## ZnTe (space group F-43m) doped with 2.8×10²⁰ cm⁻³ N occupying 1.56% of the Te sublattice, neutral dopants in a periodic supercell, undoped r2SCAN+rVV10 lattice parameters
r2SCAN results
remark: not checked against measurements
Δ(EV − EF) due to SOC for the undoped host with rigid bands at the same hole concentration p: 0.095 eV

## interstitial hydrogen in amorphous indium gallium magnesium oxide (In:Ga:Mg = 1:1:1), model 5 (154 atoms/cell), Fermi level at EC, reservoir ½H2
r2SCAN results
remark: a learned potential made the glass; the activation energy is too high, to judge by measurements on In-Ga-Zn oxides
sum of the lowest formation energy and the long-range migration barrier, charge +1: 0.65 eV

## Si(100)-(2×1):Br with one Br per dimer atom, etch step F2(g) → F (on a further Br) + F (on the site's neighbour Br), with the surface's Si-Br parted (the first reaction of F2 near the Si-Si back bond of (*Si)2SiBr2; once the site has reacted with 1 Br2), simulation box with 1.18 nm² in-plane area
rev-vdW-DF2//r²SCAN+rVV10 results
remark: not checked against measurements; includes the strain of a crowded layer; one ligand starts as a bridge to another atom
binding energy of the reactant to the surface (negative if bound): -0.33 eV
ΔE (separated reactants → product): -2.10 eV

## antimony telluride, Sb recoil, tetradymite structure, primary knock-on atom coordinated by 6 Te, 140-atom simulation cell at 0 K with the r2SCAN+rVV10 lattice, Miller-Bravais recoil direction [-1 0.39 0.61 0.14], 19° from the nearest bond direction, straight-line path passing 1.0 Å from the Te atom 2.8 Å ahead, single 20.6 eV recoil event
PBEsol on r²SCAN geometries results
remark: not checked against measurements
trajectory's peak potential energy above that of the defect-free crystal: 13.04 eV

## reactant complex (RC) of the protolysis Si(CH3)(OH)3(g) + H2O(g) → Si(OH)4(g) + CH4(g), spin singlet
ωB97X-D3(BJ) results
silicon–carbon distance for the bond that the reaction cleaves: 1.85 angstrom
Si–C Mayer BO (bond cleaved in the reaction): 1.16
hydrogen–oxygen distance for the bond that the reaction cleaves: 0.97 angstrom
H–O Mayer BO (bond cleaved in the reaction): 0.97
Si–O distance (bond formed in the reaction): 3.48 angstrom
Si–O Mayer BO (bond made in the reaction): 0.00

## amorphous In-Zn oxide (In:Zn = 1:2), O atom (of those within 4 Å) whose 1s level changes most at an O vacancy (charge 0)
r²SCAN with a full core hole results
remark: such values missed their lab check; a learned potential made the glass; some sites may ionize in a larger cell; some sites aren't minima in HSE06; some sites include a lasting rearrangement of the glass
avg. O K-edge XAS ΔE_onset (8 sites bonded to 2 In + 2 Zn, ref. same atom without defect): -0.31 eV
avg. O K-edge XAS ΔE_onset (3 sites bonded to 1 In + 2 Zn, ref. same atom without defect): -0.13 eV
avg. O K-edge XAS ΔE_onset (9 sites bonded to 1 In + 3 Zn, ref. same atom without defect): -0.27 eV
shift of the intensity-weighted mean energy of the oxygen K-edge absorption from the same atom's defect-free value, averaged across 26 sites: 0.01 eV
defect-induced shift of the O K-edge XAS centroid for the same atom (lowest of 26 sites): -0.23 eV
defect-induced shift of the O K-edge XAS centroid for the same atom (highest of 26 sites): 0.37 eV

## C-type yttrium oxide, nitrogen substituting for oxygen paired with nitrogen substituting for oxygen, charge +1, spin 1/2, about C2 symmetry, nucleus: O with 4 Y at 2.23 to 2.35 Å, 3.52 Å from the atom with the most spin, mean of 2 alike
r²SCAN on HSE06 geometries results
¹⁷O quadrupole coupling constant: 0.84 MHz
net spin within the atom's Voronoi cell: 0.002 electrons

## substrate-free HfO2 film 8 cation layers thick, cut parallel to the (-101) plane of the monoclinic P21/c crystal, each surface carrying 3 added HCl per 35 Å²
r²SCAN+rVV10 results
remark: not checked against measurements; some molecules are loosely bound and turn easily; sensitive to the arrangement of H; the k-mesh can miss a band edge
depth of the conduction band minimum below the vacuum level, averaged over both faces: 4.17 eV
theoretical energy gap (counting any surface states): 4.18 eV

## In-Ga-Zn oxide (amorphous, 2:3:1 metal atomic ratio), O atom (bonded to 1 In and 2 Ga; 3.29 Å from the defect) at an O vacancy holding two H (charge +2; as one H on metal and a hydroxyl; the missing O was bonded to 1 In and 2 Ga; nearest metals Ga at 1.8 Å, In at 2.2 Å, Ga at 2.5 Å, Ga at 3.4 Å and Ga at 3.8 Å)
r2SCAN results
remark: such values missed their lab check; a learned potential made the glass
NQCC C_Q for ¹⁷O: 4.93 MHz
quadrupolar asymmetry parameter ηQ: 0.57

## unpassivated 4H-SiC(11-20), etch step Br2(g) → Br (on 1 C and 1 Si) + Br (on 1 Si) (Br2 breaking its Br-Br bond), periodic surface cell, 1.07 nm² in area
r²SCAN+rVV10 results
ZPVE correction to the activation barrier from the adsorbed state: 0.00 eV
zero-point vibrational energy correction to the TS energy, with separated reactants as the zero of energy: 0.00 eV
ΔZPE of adsorption before reaction: 0 eV
ZPE(product) − ZPE(separated reactants): 0.02 eV

## H-covered Ge(001)-2×1, reaction SnCl2(g) + H* → SnHCl2* (insertion in a surface bond) at a surface Sn atom next to Ge, slab model with a 2.56 nm² lateral cell
HSE06-D3(BJ)//r²SCAN+rVV10 with a ωB97M-V cluster correction results
remark: not checked against measurements
forward reaction barrier from the adsorbed state: 1.36 eV
apparent barrier referenced to separated reactants: 0.50 eV
reverse barrier: 1.41 eV
Ea,overall (largest energy increase from any state to a later one): 1.36 eV

## S on O's site near the interface of amorphous SiO2 on monolayer MoS2, 2.5 Å into the amorphous SiO2 from interface 2, at a site bonded to 2 Si
HISS results
remark: one site in one model; shallow levels aren't counted
energetically favoured defect charge q throughout the energy gap of single-layer MoS2: 0.00 e

## O interstitial near the o-Hf0.5Zr0.5O2(100)/a-Al2O3 interface, 0.6 Å into the orthorhombic Hf0.5Zr0.5O2 from interface 1, bonded to 1 Al + 1 Hf + 1 O + 1 Zr at charge +2, bonded to 1 Al + 1 Hf + 1 Zr at charge -2
HSE06 results
remark: one site in one model; the defect moves or rebonds away from this site
integrated spin density in charge state -1: 1 Bohr magnetons
length of the shortest bond formed by the O atom, with Al, charge state -1: 1.838 angstrom
partial charge of the oxygen atom from intrinsic atomic orbitals, charge state -1: -0.78 e
largest atomic Hirshfeld spin population, on O, charge state -1: 0.62 Bohr magnetons

## the gas-phase protolysis NbCp(CO)4 + CH3OH → Nb(CH3O)(CO)4 + CpH
PBE0-D3(BJ)//ωB97X-D3(BJ) results
remark: the same calculation in ωB97M-V missed its lab check on activation energies; the saddle lies below the separated products
298 K activation enthalpy for the singlet channel measured from the separated-reactant asymptote: 111.3 kJ mol⁻¹

## NH2/NH-bearing β-Si3N4(0001) (6.0 and 6.0 per nm² respectively) after 4.0 exchanges per nm² of NH2 for F, one impact of a neutral 25 eV Ar atom, normal incidence, impact line 1.43 Å from a F atom 0.2 Å below the top and 1.64 Å from a H atom 0.8 Å below the top, slab at 0 K
r²SCAN molecular dynamics results
remark: one trajectory, not a mean
maximum N recoil energy in the slab: 4.15 eV
maximum H recoil energy in the slab: 1.09 eV
maximum F recoil energy in the slab: 4.27 eV

## In-Ga-Zn oxide (amorphous, 2:1:3 metal atomic ratio), In atom (bonded to 6 O; 3.97 Å from the defect) at an O vacancy (charge +2; the missing O was bonded to 2 In and 1 Zn; nearest metals Zn at 2.4 Å, Zn at 2.6 Å, In at 2.7 Å, In at 3.0 Å and In at 3.1 Å)
r2SCAN results
remark: not checked against measurements; a learned potential made the glass; without the cell's charged background, about 0.2 eV higher per unit of positive charge; with the core hole its sign may differ
initial-state In 1s core-level binding energy shift relative to the In average in the defect-free film: 0.05 eV
initial-state indium 1s core-electron binding energy minus that of the same atom without the defect: -0.15 eV

## the reaction Al(CH3CH(CH2)CH3)(acac)* → Al(acac)* + CH3CH(CH2)CH3* on Al-terminated NiAl(100), acac: acetylacetonate
harmonic transition-state theory on rev-vdW-DF2 results
remark: this method missed its lab check on barriers
log10(k1/s⁻¹), forward step, T = 200 °C: -2.0
log10(k1/s⁻¹), forward step, T = 300 °C: 0.6
log10(k1/s⁻¹), forward step, T = 400 °C: 2.4
log10 of the reverse reaction rate per site in s⁻¹ at unit coverages and 300 °C: 3.2

## CuCl2(001), reaction Cu(PEt3)* + 2 Cl* → Cu vacancy + CuCl2(PEt3)(g) at a top Cu atom (originally bonded to 4 Cl), 1.67 nm² cell
r²SCAN+rVV10 results
remark: not checked against measurements; a lower magnetic state may exist; a state may be metastable
ΔE_des of the etch product: 2.49 eV

## zincblende zinc selenide (F-43m), zinc-site vacancy paired with lithium substituting for zinc, charge -1, atom: Se with 1 Se at 2.43 Å and 2 Zn at 2.49 Å, 1.9 Å from the defect
HSE06 ΔSCF on r²SCAN geometries results
remark: such values missed their lab check, which had only other elements
ΔEB(Se 3d) relative to the perfect crystal: 0.31 eV

## α-quartz SiO2 (P3221), Al on Si's site next to Sn on Si's site, charge 0, spin 1/2, about C1 symmetry, nucleus: Sn with 4 O at 1.89 to 1.98 Å, part of the defect, 1.98 Å from the atom with the most spin
HSE06 results
remark: HSE06, which gave the structure, may spread the hole too far
net spin within the atom's Voronoi cell: -0.007 electrons
spin-up minus spin-down s occupation in the atom's PAW sphere: -0.007 electrons
p-orbital spin population in the atom's PAW sphere: -0.012 electrons
d-orbital spin population in the atom's PAW sphere: 0.006 electrons
f-electron spin density integrated over the atomic PAW sphere: 0.004 electrons

## gas-phase insertion MoHCp(CO)3 + SiH2 → Mo(SiH3)Cp(CO)3
transition-state theory with Eckart tunneling on ωB97M-V//ωB97X-D3(BJ) results
remark: this method missed its lab check on rates; a lower saddle may exist; one step's saddle wasn't found in DFT; overstated, as the saddle lies below the reactants; may be far slower at low pressure
log10 of the bimolecular rate constant in cm³/(molecule·s) at 100 °C (high-pressure limit): -9.4
log10 of the bimolecular rate constant in cm³/(molecule·s) at 200 °C (high-pressure limit): -9.4
log10 of the bimolecular rate constant in cm³/(molecule·s) at 300 °C (high-pressure limit): -9.6
log10 of the bimolecular rate constant in cm³/(molecule·s) at 400 °C (high-pressure limit): -10.1

## sphalerite zinc telluride, erbium substituting for zinc
HSE06 results
remark: the carriers may be the host's own; this method missed its lab check
most positive stable charge: 1 e

## Ti3AlC(001)–amorphous HfO2–Ti3AlC(001) junction, O atom (bonded to 4 Hf at 2.03 to 2.81 Å; 3.4 Å from the defect's centre; 4.5 Å into the amorphous HfO2 from the electrode's outer plane) at N on O's site (1.6 Å into the amorphous HfO2 from the electrode's outer plane) in a stack
r2SCAN results
remark: one small model of the interface; the stack's own moments are left out
ground-state net Bader charge on the oxygen atom: -1.34 e
on-site electron population difference, core-hole state minus ground state, in bands within ~1 eV of EF: 0.00

## O vacancy near the monoclinic-ZrO2(001)/amorphous-SiO2 interface, distance from interface 2 into m-ZrO2: 1.8 Å, site bonded to 3 zirconium atoms
r2SCAN results
remark: one site in one model; the same calculation in HSE06 missed its lab check
effective correlation energy U_eff at charge state 0: 0.89 eV

## reaction Al(C2H5)(Cp)* → Al(C2H5)* + (Cp)* on Al/Ru-terminated RuAl(110)
RPBE//rev-vdW-DF2 results
remark: an adsorbate's ring lies on the surface, and has nearly left its metal
activation energy (Ea) relative to the adsorbed reactant state: 0.08 eV

## Bi on W's site in amorphous Ni55W45, mean over sites
PBEsol on r²SCAN geometries results
remark: not checked against measurements; a learned potential made the glass; only 1 site gave a value
E_f of the substitutional defect relative to bulk Bi and bulk W: 1.85 eV

## 5-coordinate surface site on α-AlF3(01-12), reaction Al* + F* + CH3COOH(g) → Al(CH3COO)* + HF(g) at a top Al atom (originally bonded to 5 F), periodic surface cell, 1.92 nm² in area
HSE06-D3(BJ)//r²SCAN+rVV10 results
remark: not checked against measurements
reaction energy of the ligand uptake step: -1.21 eV

## O-vacancy defect in an a-In-Ta-O film composition of In:Ta = 5:1 (atomic)
r2SCAN results
remark: a learned potential made the glass; probably too shallow; leaves out levels buried in the valence band; some of its traps are shallow in r2SCAN, and may ionise in a larger cell
standard deviation across sites of the occupied Kohn–Sham defect state energy, in the 0 charge state: 0.43 eV

## SiF4 adsorbed at the bare TiN(111) surface terminated by Ti atoms, molecular adsorption, coverage 1.08 nm⁻²
r²SCAN+rVV10 results
remark: this method missed its lab check; the slab's magnetism is unchecked; the slab's magnetism is probably much exaggerated; at best metastable, as a reacted form is lower in r2SCAN+rVV10
adsorption energy, negative when adsorption is favourable: -1.49 eV

## wurtzite gallium nitride, boron substituting for gallium, charge +1, C3v symmetry, local vibrational mode: the 6th highest of 6, 2-fold degenerate, in a phonon gap
r2SCAN results
remark: its lab check passed, but had no case like this
vibrational frequency in the harmonic approximation: 411 1/cm
harmonic vibrational frequency with the defect's ¹¹B replaced by ¹⁰B: 415 1/cm

## interstitial In in amorphous W50Si20N30, relaxed from the largest voids, site-averaged
r2SCAN results
remark: a learned potential made the glass
Bader partial charge of indium at rest, not at the saddle point: 0.47 e
Bader atomic volume of In in the relaxed resting position: 16.7 Å3
magnetic moment of In at rest: 0 Bohr magnetons
equilibrium distance between In and the closest atom: 2.50 angstrom

## cubic tantalum carbide, diffusion of tantalum-site nickel via tantalum vacancies, path: the lowest for long-range travel
PBEsol results
remark: a rival form or path lies close; not checked against measurements
activation volume for migration (positive when the barrier increases with pressure): 6.8 Å3
minimum ∂Em/∂ε_biax over orientations, (001) plane, tensile strain positive: -284 meV/%
strain derivative of the migration barrier for biaxial strain in the (001) plane (tensile positive), maximum over orientations: -214 meV/%
smallest signed change in migration barrier per unit tensile strain over all orientations, uniaxial stress along [100]: -131 meV/%
maximum strain derivative of the migration barrier over orientations, uniaxial stress along [100] (tensile strain positive): -71 meV/%